Crystal  System  Method  Remark  Charge state stable throughout the band gap of amorphous In₃GaZn₂O₈ [e]
an O vacancy near the interface of amorphous Al2O3 on amorphous In3GaZn2O8  1.4 Å into the amorphous Al2O3 from interface 2, at a site bonded to 3 Al  HSE  one site in one model; shallow levels aren't counted; a nearby site is lower; a lower state of another sort isn't counted; includes a wider rearrangement of the stack; a lower structure may be missing  2
V_O+H+F near the interface of amorphous HfO₂ on amorphous In₃GaZn₂O₈  0.1 Å into the a-HfO₂ from interface 1  r²SCAN  one site in one model; shallow levels aren't counted  2